Simulation summary

According to r²SCAN ΔSCF, an In atom (with a share of the trapped electrons; neighbours O at 2.04, 2.13 and 2.22 Å; nearest metal In at 2.78 Å; 2.87 Å from the defect) at interstitial H (charge -1; as a hydroxyl; nearest metals Zn at 2.3 Å, Zn at 2.6 Å, In at 2.9 Å, In at 3.0 Å and In at 3.3 Å) in amorphous InGaZnO4 of low density (5.24 g/cm³) (remark: not checked against measurements; a learned potential made the glass; metals trap two of the electrons, and in HSE06 such forms are almost never as stable as charge +1; without the cell's charged background, about 0.2 eV higher per unit of positive charge) has an In 3d core-level binding energy shift relative to the In average in the defect-free film of 0.40 eV.